DFT results

| Formula | Space group | Case | Functional | Remark | Result |
|---|---|---|---|---|---|
| Pt₂RhRu₅ | P3m1 | +0.75% [112̄0] uniaxial strain | mBEEF | - | density of electronic states g(E) within roughly 0.2 eV on either side of the Fermi level 1.000 states/eV per atom |
| Hf3Ru4Sb | R-3m | - | BEEF-vdW | - | density of electronic states g(E) within roughly 0.2 eV on either side of the Fermi level 0.860 states/eV per atom |
| Ge₂Mn₅Ti | P4̄m2 | at 12 GPa | DFT-r2SCAN | doubtful | density of electronic states g(E) within roughly 0.2 eV on either side of the Fermi level 0.715 states/eV per atom; spin polarization near the Fermi level 3.65 %; highest spin magnetic moment among all atomic sites 1.902 μ_B |
| Ta5Mn4Ni | P4/mmm | +3% biaxial strain in the (001) plane | vdW-DF-C09 | doubtful | density of electronic states g(E) within roughly 0.2 eV on either side of the Fermi level 0.631 states/eV per atom |
| Sc2AlSb | Cmcm | on the lattice of Sc2SnSb | r2SCAN+SOC | - | density of electronic states g(E) within roughly 0.2 eV on either side of the Fermi level 0.499 states/eV per atom |
| NiPt₂Ta | Pmmn | - | rev-vdW-DF2 | - | density of electronic states g(E) within roughly 0.2 eV on either side of the Fermi level 0.519 states/eV per atom |
| Co4NiCu3 | R-3m | - | MS1 | - | density of electronic states g(E) within roughly 0.2 eV on either side of the Fermi level 0.554 states/eV per atom; spin polarization near the Fermi level -45.02 %; highest spin magnetic moment among all atomic sites 1.905 μ_B |
| B₂Ir₂Sr | Fddd | +1.5% (001) biaxial strain | DFT-PBEsol | - | density of electronic states g(E) within roughly 0.2 eV on either side of the Fermi level 0.188 states/eV per atom; energy difference ΔE with respect to the unstrained lattice 5.308 meV per atom; mean in-plane normal stress in the tension-positive convention 3.681 GPa |